{"formula": "polar o-Hf0.5Zr0.5O2 with 6.25% of the cations replaced by Ga and 1.56% of the O sites left vacant as compensation", "case": "(001) film, 0% biaxial strain, Hf15Zr15Ga2O63 SQS cell, homogeneous polarization switching via Pbcm with O crossing the cation planes", "xc": "DFT (PBEsol)", "remark": "the same calculation in r2SCAN+rVV10 missed its lab check; real films switch at far lower fields", "intrinsic coercive field from the path's steepest slope (forward) [MV/cm]": 16.6, "intrinsic coercive field from the path's steepest slope (backward) [MV/cm]": 14.7}
{"formula": "WO2F⁻ + F dissociation channel of electron attachment to an isolated WO2F2 molecule", "xc": "B2GP-PLYP-D3(BJ)//ωB97X-D3(BJ)", "remark": "not checked against measurements", "thermochemical threshold energy at 0 K [eV]": 3.61}
{"formula": "gas-phase EI fragmentation pathway GeCl(NH2) + e⁻ → [GeCl]⁺ + NH2 + 2e⁻", "xc": "r2SCAN-D4//ωB97X-D3(BJ)", "remark": "not checked against measurements", "thermochemical threshold energy at 0 K [eV]": 11.12}
{"formula": "bare Si(111), with adatoms and rest atoms (2×2)", "case": "recoil ejection of Si from the surface, kick along the outward normal to the Si atom, which has 3 Si-Si bonds to the surface and lies 0.70 Å below the highest atom, 1.54 nm² cell at 0 K", "xc": "r2SCAN meta-GGA", "remark": "this method missed its lab check on differences between elements' cohesive energies", "frozen-atom removal energy (to take neutral Si far away with every atom frozen) [eV]": 6.54}
{"formula": "α-cristobalite SiO2(101) with 4.9 single Si-OH groups per nm²", "case": "etch step (*O)2SiF2 + H2O(g) → (*O)SiF2(OH) + *OH (H2O breaking the Si-O back bond; once the site has reacted with 1 HF), 1.63 nm² surface cell", "xc": "ωB97M-V//r2SCAN+rVV10", "remark": "r2SCAN+rVV10 missed its lab check on barriers; a higher saddle may lie on the way", "activation barrier (from the adsorbed state) [eV]": 1.43, "transition-state energy (relative to the separated reactants) [eV]": 0.77, "reverse barrier [eV]": 0.93}
{"formula": "amorphous HfO2 film on amorphous InGaZn4O7", "case": "O vacancy with added F (charge +1; 0.3 Å into the amorphous InGaZn4O7 from the interface; nearest its centre are F at 0.0 Å, Ga at 1.9 Å and Hf at 2.1 Å) in a stack", "xc": "PBEsol on HSE06 geometries", "remark": "atoms' shifts narrowly missed their lab check; one small model of the interface", "initial-state Hf 4f binding-energy shift caused by the defect (one atom 3.4 Å from the defect's centre) [eV]": 0.21}
{"formula": "NH3-covered N/Ti-terminated TiN(100)", "case": "surface cell area 1.07 nm²", "xc": "harmonic free energies on optB88-vdW//rev-vdW-DF2", "remark": "not checked against measurements; rough, and ignores reactions", "equilibrium coverage (200 °C, under 10 Pa of NH3) [per nm²]": 0.0, "equilibrium coverage (300 °C, under 10 Pa of NH3) [per nm²]": 0.0, "equilibrium coverage (400 °C, under 10 Pa of NH3) [per nm²]": 0.0}
{"formula": "Ru(0001) with 6.0 Cl per nm² on its terrace", "case": "etch step *RuO3 + *Cl → RuO3Cl(g) (the Ru is an adatom, and takes Cl from the terrace), 1.01 nm² cell", "xc": "r2SCAN+rVV10", "remark": "not checked against measurements; a higher saddle may lie on the way; the saddle may be that of another motion", "activation barrier [eV]": 0.99}
{"formula": "intralayer Cu interstitial in free-standing monolayer 2H-MoTe2", "xc": "r2SCAN+rVV10", "remark": "such values missed their lab check", "transition level above valence band (+1/0) [eV]": 0.41, "transition level below conduction band (+1/0) [eV]": 0.76, "transition level relative to the vacuum level (+1/0) [eV]": -4.66, "transition level above valence band (0/-1) [eV]": 0.99, "transition level below conduction band (0/-1) [eV]": 0.18, "transition level relative to the vacuum level (0/-1) [eV]": -4.08}
{"formula": "adsorbed H2O2 on bare Cu(111)", "case": "molecular adsorption, coverage 1.14 nm⁻²", "xc": "vdW-DF2", "remark": "the same calculation in r2SCAN+rVV10 missed its lab check; at best metastable, as a reacted form is lower in r2SCAN+rVV10", "adsorption energy (negative if bound) [eV]": -0.29}
{"formula": "polar o-ZrO2 with 3.12% of the cations replaced by Be and 1.56% of the O sites left vacant as compensation", "case": "single-domain (001) epitaxial film at 0% in-plane biaxial strain, single Zr31BeO63 SQS, 1 ∥ long axis, 3 ∥ polarization defined relative to the fluorite phase", "xc": "DFT-LDA", "remark": "not checked against measurements", "elastic constant C11 [GPa]": 370, "elastic constant C22 [GPa]": 374, "elastic constant C33 [GPa]": 358, "elastic constant C23 [GPa]": 126, "elastic constant C13 [GPa]": 127, "elastic constant C12 [GPa]": 154}
{"formula": "gas-phase EI fragmentation of Ir(allyl) giving Ir⁺ + allyl• + 2e⁻", "xc": "CCSD(T)//ωB97X-D3(BJ)", "remark": "not checked against measurements; a large triples correction; includes a large, rough spin-orbit shift; a ground state's spin is unsure", "thermochemical threshold energy at 0 K [eV]": 11.94}
{"formula": "aqueous reaction with reactants CH3C(O)OOH and SiH2(CH3)(SiH2OH) and products CH3COOH and SiH2(CH3)(OSiH2OH)", "case": "purely implicit solvation in pure water, undissociated molecules at 1 M", "xc": "PBE0-D3(BJ)/SMD//B3LYP-D4", "remark": "checked against only a few measurements", "Gibbs energy of reaction at 25 °C [kJ/mol]": -523.7}
{"formula": "unsupported (100) nanosheet comprising 8 cationic layers of t-ZrO2 (P42/nmc)", "case": "indices referred to a 3.6 × 3.6 × 5.2 Å cell, 1 O adsorbed as peroxide per 37 Å² surface cell on each side", "xc": "HSE06 on r2SCAN+rVV10 geometries", "remark": "not checked against measurements; it may have no barrier to the lower form; rough, as the bare film leaves this phase; only metastable", "energy change from the bare film (per O added as a peroxide, taking up O2, negative if favorable) [eV]": 1.008}
{"formula": "GaAs(110), with one OH on each top Ga and one H on each top As", "case": "etch step *Ga + *OH + HF(g) + HF(g) → *Ga-F + HF(g) + H2O(g) (HF turning OH into H2O, with a second HF as the proton's relay), 1.35 nm² cell", "xc": "transition-state theory on ωB97M-V//r2SCAN+rVV10", "remark": "not checked against measurements; the products lie above the transition state; the surface is metastable, as it has a lower form", "log10 of the rate constant of crossing the barrier in s⁻¹ (from the adsorbed state, 25 °C)": 9.7, "log10 of the rate constant of crossing the barrier in s⁻¹ (from the adsorbed state, 250 °C)": 10.5, "log10 of the rate constant of crossing the barrier in s⁻¹ (from the adsorbed state, 600 °C)": 10.9}
{"formula": "amorphous mixed oxide of indium, gallium and zinc in the atomic proportions 2:1:1", "case": "mean spectrum of 32 random O atoms, pristine structure, 1 eV smearing, energy scale set by matching the ZnO peak to experiment", "xc": "r2SCAN with half a core hole", "remark": "such values missed their lab check; a learned potential made the glass", "onset of the O K-edge absorption (where the cross-section reaches 0.25 Mb) [eV]": 531.54, "centroid of the O K-edge absorption (over 528 to 548 eV) [eV]": 538.63, "peak energy of the O K-edge absorption (1st of 2 peaks) [eV]": 533.6, "peak energy of the O K-edge absorption (2nd of 2 peaks) [eV]": 538.0}
{"formula": "reaction Cu(hfac)* → Cu* + hfac* on Al-terminated θ-CuAl2(001)", "case": "hfac: hexafluoroacetylacetonate", "xc": "r2SCAN+rVV10//rev-vdW-DF2", "remark": "this method puts whole depositions too far uphill; the surface itself rearranges", "reaction energy (each species adsorbed separately) [eV]": -0.16}
{"formula": "CFO adsorbate on Ir(111)", "xc": "rev-vdW-DF2", "net Bader charge on the adsorbate [e]": -0.36, "work function change on adsorption (one adsorbate per 1.03 nm²) [eV]": 0.10, "highest harmonic wavenumber of the adsorbate [cm-1]": 1401}
{"formula": "TS of the ligand exchange Rh(CH2CHCH2)3(g) + Al(CH3)3(g) → Rh(CH2CHCH2)2(CH3)(g) + Al(CH2CHCH2)(CH3)2(g)", "case": "singlet-state reaction", "xc": "ωB97X-D3(BJ)", "Al-C distance (forming bond) [Å]": 2.29, "Al-C Mayer bond order (forming bond)": 0.37}
{"formula": "Os (osmium)", "sg": "P63/mmc, no. 194", "case": "H–vacancy complex", "xc": "RPBE on rescaled r2SCAN geometries", "remark": "not checked against measurements", "log10 of the vacancies per host atom needed to trap half of the H (100 °C)": -12.3, "log10 of the vacancies per host atom needed to trap half of the H (400 °C)": -7.0, "log10 of the vacancies per host atom needed to trap half of the H (800 °C)": -4.5}
{"formula": "CH3O(a) → CH3(a) + O(a) on the Si-terminated (111) face of CoSi2", "xc": "RPBE//rev-vdW-DF2", "remark": "not checked against measurements", "reaction energy (each species adsorbed separately) [eV]": -0.26}
{"formula": "•C≡Si3 defect near the interface of SiO2 on polar-face 4H-SiC in model 4", "case": "0.8 Å into the 4H-SiC from interface 2, the C face, (000-1), of 4H-SiC against SiO2, total charge 0, reaction: C• + H2 → C-H + H", "xc": "RPBE", "remark": "one path at one site in one model; the reactants have a lower arrangement; the same calculation in HSE06 missed its lab check", "forward barrier [eV]": 0.05}
{"formula": "gas-phase dissociative electron attachment e⁻ + InMe2(NC4H8) → InMe2 + NC4H8⁻", "case": "ligand: pyrrolidino", "xc": "ωB97M-V//ωB97X-D3(BJ)", "remark": "not checked against measurements", "thermochemical threshold energy at 0 K [eV]": 2.15}
{"formula": "MgAlSi", "sg": "Pnma, no. 62", "case": "relaxed using the r2SCAN functional, b the shortest axis and c the longest", "xc": "DFT (PBEsol)", "ballistic conductance per area (across the (111) plane) [×10¹⁵ S/m²]": 0.592}